Calculated properties

trigonal Ta<sub>2</sub>Sn<sub>3</sub>Te<sub>10</sub> in P-3m1, No. 164 ((0001) in-plane biaxial strain of +3%) was studied in r2SCAN+D3(BJ), where its strain normal to the (0001) plane equals -2.590 %.
trigonal HfTiS<sub>2</sub>Se<sub>2</sub> in P-3m1, No. 164 ((0001) in-plane biaxial strain of -0.5%) was studied in r2SCAN+D3(BJ), where its strain normal to the (0001) plane equals 0.231 %.
trigonal Ba<sub>3</sub>Sc<sub>2</sub>HfO<sub>9</sub> in P-3m1, No. 164 ((0001) in-plane biaxial strain of -1%) was studied in r2SCAN, where its strain normal to the (0001) plane equals 0.860 %.
Within r2SCAN+D3(BJ), TaSe2 in R-3m (-1.6% biaxial strain in the (0001) plane) is found to have a strain normal to the (0001) plane of 0.691 %.
Cs2ReF6 in P-3m1 (-0.75% biaxial strain in the (0001) plane) was studied in r2SCAN, where its strain normal to the (0001) plane equals 0.902 %.
La2PtAs2 in P63/mmc (+1.5% biaxial strain in the (0001) plane) was studied in r2SCAN, where its strain normal to the (0001) plane equals -1.220 %.
Within r2SCAN+D3(BJ), NbMo3Se7Te in P3m1 (-1% biaxial strain in the (0001) plane) is found to have a strain normal to the (0001) plane of 0.440 %.
trigonal V<sub>4</sub>ZrS<sub>10</sub> in P-3m1, No. 164 ((0001) in-plane biaxial strain of -3%) was studied in r2SCAN+rVV10, where its strain normal to the (0001) plane equals 1.966 %.